Computed values

When Ti3AlC (space group Pm-3m) is calculated with r2SCAN, intrinsic part, bands filled at 300 K, the spin Hall conductivity in r2SCAN with the spin along its own flow is 0 ħ/e S/cm and the spin Hall conductivity in r2SCAN is -58 ħ/e S/cm. When Bi$_{12}$SbO$_{20}$ (space group I23) is calculated with r2SCAN, intrinsic part, bands filled at 300 K, the spin Hall conductivity in r2SCAN with the spin along its own flow is 16 ħ/e S/cm and the spin Hall conductivity in r2SCAN is 52 ħ/e S/cm.